Simulation summary

Compound  Space group  Functional  ΔH_f [eV atom⁻¹]  expt.
orthorhombic Br2 In1 K1  Cmcm  optB86b-vdW  -1.2  -
tetragonal barium disulfide (BaS2)  I4/mcm  r²SCAN+D3  -1.7  -
monoclinic Hg1 S4 Sb2  C2/m  r²SCAN+rVV10  -0.2  -
rhombohedral K1 S2 Ta1  R-3m  r²SCAN  -1.2  -
tetragonal Ge2 Rh2 Y1  I4/mmm  r²SCAN  -1.0  -
hexagonal Be1 Hf1 Si1  P63/mmc  GGA-PBEsol  -0.7  -
tetragonal Al3 Li5 P2 Si2  P-4m2  HSE  -0.5  -
orthorhombic thallium hydroxide (TlOH)  Pnma  HSE06+D3  -0.8  TlOH (phase not stated): formation enthalpy -57.44 kcal/mol (298 K)
monoclinic S6 Sc1 Zr3  C2/m  r²SCAN  -1.9  -
ZnTi3N2  P63/mmc  r²SCAN  -1.4  -
rhombohedral Au1 Ba2 Li1  R3m  r²SCAN  -0.4  -
orthorhombic Ba2 Ga1 La1 O5  Ima2  r²SCAN  -3.0  -
tetragonal Cl4 Sr1 Zn1  I41/a  r²SCAN+rVV10  -2.2  -
trigonal Se2 Te1  P-3m1  r²SCAN+rVV10  0.0  -
BaNiN  P42/mmc  r²SCAN  -0.5  -
hexagonal Au3 In1 Sb2  P63/mmc  r²SCAN+rVV10  -0.1  -